Calculated properties

DFT-PBEsol predicts that the band of the Si-O stretch of OH bonded to Hf and Si (one mode per cell) at the reacting site after the step Hf-O-H* + TiCl4 → Hf-O-TiCl3* + HCl (earlier: HfCl4 binds at O-H and loses Cl as HCl, then H2O replaces the grafted group's Cl with OH, releasing HCl (three times)) on hydroxylated α-cristobalite SiO<sub>2</sub>(101) (single silanols, 4.9 OH/nm²) (1.6 nm² cell) (remark: not checked against measurements; the product may have lower forms; less sure, as it couples to atoms that were held) has a per-cell infrared absorption intensity for light polarized normal to the surface of 0.7 km/mol.